Computed values

MgZnS2 (space group I-42d), +3% uniaxial strain along [110], other dimensions held by PET-OMat-S (machine-learned potential) → lowest zone-center optical phonon frequency (negative if imaginary) 99.16 1/cm
BaPdS2O6 (space group C2/c), on the lattice of BaPdSe2O6 by DFT-PBEsol → lowest zone-center optical phonon frequency (negative if imaginary) 29.17 1/cm, ε<sub>∞</sub> (isotropic average) 3.572, zero-frequency electronic refractive index (directional average) 1.890
ScAlN<sub>2</sub> (space group P4/mmm), +1.2% (001) biaxial strain by DFT-PBEsol → lowest zone-center optical phonon frequency (negative if imaginary) 140.6 1/cm
InGa<sub>2</sub>N<sub>2</sub>As (space group P3m1), P = 5 GPa by DFT-PBEsol → lowest zone-center optical phonon frequency (negative if imaginary) 52.17 1/cm
TiMoS<sub>4</sub> (space group R3m) by rVV10 → lowest zone-center optical phonon frequency (negative if imaginary) 30.96 1/cm
MgInGa<sub>4</sub>S<sub>8</sub> (space group F-43m) by DFT-PBEsol → lowest zone-center optical phonon frequency (negative if imaginary) 66.10 1/cm
ZrTaSi<sub>2</sub> (space group P2<sub>1</sub>/m) by DFT-PBEsol → lowest zone-center optical phonon frequency (negative if imaginary) 99.11 1/cm, λ<sub>e</sub>-ph 0.503, conduction-electron mean free path at 300 K 4.987 nm
YCO (space group C2/m) by DFT-PBEsol → lowest zone-center optical phonon frequency (negative if imaginary) 119.7 1/cm
SnGeO<sub>2</sub> (space group P4mm), -3% (001) biaxial strain by r2SCAN+rVV10 → lowest zone-center optical phonon frequency (negative if imaginary) 114.6 1/cm
W<sub>2</sub>Pt (space group I4/mcm), using the W<sub>2</sub>Co cell parameters by MACE-MPA-0 (machine-learned potential) → lowest zone-center optical phonon frequency (negative if imaginary) 57.63 1/cm
BaSiP<sub>2</sub>O<sub>8</sub> (space group C2/m), P = 6 GPa by DFT-r2SCAN → lowest zone-center optical phonon frequency (negative if imaginary) 96.18 1/cm, ε<sub>∞</sub> (isotropic average) 2.810, zero-frequency electronic refractive index (directional average) 1.676
MgZnSe2 (space group R-3m) by PET-MAD-S 1.6 (machine-learned potential) → lowest zone-center optical phonon frequency (negative if imaginary) 63.96 1/cm